Computed values

r²SCAN predicts that monoclinic NaLi3Zr2S6 [C2/m, No. 12] has a mean atomic volume of 18.9 Å³/atom.
r2SCAN+U predicts that Sr3InCrO6 [R-3c] has a mean Cr spin moment together with the spin it induces in its surroundings of 3 Bohr magnetons.